Computed values

Within rVV10, a neutral As-on-S antisite in USAs in P4/nmm (24-atom cell, from the pure elements) (remark: doubtful: it includes the strain energy of another functional's geometry) is found to have a formation energy E_f of 1.8 eV.
A neutral Se-on-S antisite defect (Se_{S}) (site 1 of 2) in S₄Se₃Zn₇ in #146 (28-atom supercell, referenced to the pure elements) was studied in r2SCAN+D4, where its formation energy E_f equals 0.4 eV.